Simulation summary

tetragonal RhZn₂Al (I4̄m2); PBEsol; lowest optical phonon frequency at Γ (imaginary shown as negative): 119.4 cm⁻¹
SrAuGe (P-6m2); PET-OMat-S (machine-learned potential) (remark: without LO-TO splitting); ω_max(Γ): 180 cm⁻¹
orthorhombic PdPt₅Ag₂ (Immm), [001] axis strained uniaxially by +1.6%; HISS; atomic volume: 15.5 Å3/atom
GdCuOSe (P4/nmm), +0.75% uniaxial strain along [100]; HSE06; net spin moment: 1.75 μB/atom